Computed values

TiSi2 (Cmcm), N migration by the interstitial mechanism, at the highest saddle for diffusion in three dimensions, N next to 2 Si by r2SCAN meta-GGA (remark: rough, from a coarse k-mesh) → defect relaxation volume 11.1 Å³
4H-SiC, C-on-Si antisite complexed with a vacancy on the Si sublattice (C_Si–V_Si), lowest formation energy configuration for each q by DD-r²SCAN (remark: the spin is unsure; not checked against measurements) → Ω_rel for q = -2 with E_F at the valence-band maximum -5.8 Å³, relaxation volume in charge state -2 with the Fermi level at the conduction band minimum -6.8 Å³, strain derivative of the defect formation energy, dE_f/dε, for biaxial tension in the (001) plane, q = -2, E_F at the VBM 261 meV/%, minimum ∂E_form/∂ε over orientations, uniaxial tension along [100] with lateral relaxation, charge state -2, Fermi level at E_v 102 meV/%, maximum strain derivative of the defect formation energy over orientations, uniaxial tension along [100], charge state -2, Fermi level at the VBM 109 meV/%
argutite (GeO2), Ge-site Al complexed with Ge-site Ga (Al_Ge–Ga_Ge), lowest formation energy configuration for each q by HSE06 hybrid DFT (remark: not checked against measurements) → relaxation volume in charge state 0 4.1 Å³
alpha-Al2O3 (R-3c), Mg on Al's site next to Zn on Al's site, in its lowest form at each charge by DD-r²SCAN (remark: not checked against measurements) → Ω_rel for q = -1 with E_F at the valence-band maximum 9.7 Å³, relaxation volume in charge state -1 with the Fermi level at the conduction band minimum 1.6 Å³
Au (Fm-3m), F hopping between interstitial positions, at the highest-energy saddle point for 3D diffusion, F coordinated by 7 Au by r2SCAN meta-GGA (remark: rough, from a coarse k-mesh) → defect relaxation volume 18.1 Å³
diamond cubic Si, Au on a lattice site complexed with Te on a lattice site (Au_Si–Te_Si), lowest formation energy configuration for each q by r2SCAN meta-GGA (remark: the spin is unsure) → Ω_rel for q = +1 with E_F at the valence-band maximum 16.3 Å³, relaxation volume in charge state +1 with the Fermi level at the conduction band minimum 13.5 Å³, (dE_f/dε_∥)_min over orientations, (001) biaxial strain, tension positive, q = +1, E_F = E_VBM -213 meV/%, maximum dE_f/dε over defect orientations for biaxial tensile strain in the (001) plane, q = +1, E_F at the VBM -81 meV/%, minimum ∂E_form/∂ε over orientations, uniaxial tension along [110] with lateral relaxation, charge state +1, Fermi level at E_v -134 meV/%, maximum strain derivative of the defect formation energy over orientations, uniaxial tension along [110], charge state +1, Fermi level at the VBM 14 meV/%
monoclinic HfO2 (P2_1/c), Hf-site Lu complexed with Hf-site W (Lu_Hf–W_Hf), lowest formation energy configuration for each q by r2SCAN meta-GGA (remark: not checked against measurements) → relaxation volume in charge state 0 0.4 Å³
ZrSiO4 (I4_1/amd), As in an interstitial position (As_i), in the lowest-energy configuration along its migration path by HSE06 hybrid DFT (remark: a rival form or path lies close; not checked against measurements) → Ω_rel for q = +3 with E_F at the valence-band maximum 17.7 Å³, relaxation volume in charge state +3 with the Fermi level at the conduction band minimum 30.9 Å³
C (Fd-3m), Al on a lattice site complexed with Be on a lattice site (Al_C–Be_C), lowest formation energy configuration for each q by HSE06 hybrid DFT → relaxation volume in charge state 0 9.4 Å³, lowest (most negative or least positive) strain derivative of the formation energy among defect orientations, (001) biaxial tension, q = 0 -535 meV/%, maximum dE_f/dε over defect orientations for biaxial tensile strain in the (001) plane, charge state 0 -463 meV/%, strain sensitivity of the defect formation energy under [110] uniaxial tensile stress, signed minimum over orientations (q = 0) -384 meV/%, strain derivative of the defect formation energy for uniaxial stress along [110] (tensile strain positive), charge state 0, maximum over defect orientations -145 meV/%
HfZrO4 (Pc), O-site C complexed with Hf-site La (C_O–La_Hf), ordered phase of the alloy, minimum-energy defect configuration at each q by DD-r²SCAN (remark: not checked against measurements) → Ω_rel for q = +1 with E_F at the valence-band maximum 16.6 Å³, relaxation volume in charge state +1 with the Fermi level at the conduction band minimum 18.7 Å³, strain derivative of the defect formation energy, dE_f/dε, for biaxial tension in the (001) plane, q = +1, E_F at the VBM -437 meV/%, formation energy strain slope, uniaxial tension ∥ [100], q = +1, E_F − E_VBM = 0 -260 meV/%
wurtzite GaN (P63mc), As on N's site next to Fe on Ga's site, in its lowest form at each charge by DD-r²SCAN (remark: not checked against measurements) → relaxation volume in charge state 0 17.3 Å³, dE_f/dε for biaxial strain in the (001) plane, tension positive, q = 0 -370 meV/%, dE_f/dε (uniaxial stress ∥ [100], tensile ε > 0, q = 0) -125 meV/%
cassiterite (SnO2), O-site F complexed with Sn-site Zn (F_O–Zn_Sn), lowest formation energy configuration for each q by HSEsol (remark: not checked against measurements) → relaxation volume in charge state 0 1.9 Å³